T-phase (P42/nmc) HfO2 (110) film with 6 layers of metal ions and vacuum on both sides, Miller indices referred to a 3.6 × 3.6 × 5.2 Å cell, 4 H2O adsorbed per 26 Å² surface cell on each side by r2SCAN+rVV10 (remark: not checked against measurements) -> spacing between cation layers 1 and 2 (counted from the surface, mean of both faces) 2.522 Å, spacing between cation layers 2 and 3 (counted from the surface, mean of both faces) 2.514 Å, spacing between cation layers 3 and 4 (counted from the surface, mean of both faces) 2.524 Å